{"compound": "hydroxylated (-111) surface of monoclinic ZrO2 with 4.5 bridging OH groups per nm²", "system": "surface Zr atom (bonded to 6 O, and to F of the adsorbate; 1.5 Å below the adsorbate-free surface's top heavy atom; one of 2 alike) beside intact adsorbed WF6, coverage 0.75 × 10¹⁴ cm⁻²", "method": "r2SCAN+rVV10", "remark": "a bond of the surface opens", "d_min(Zr–O) [Å]": 2.06, "longest Zr-O bond distance [Å]": 2.34, "r(Zr_surf–F_ads) [Å]": 2.18}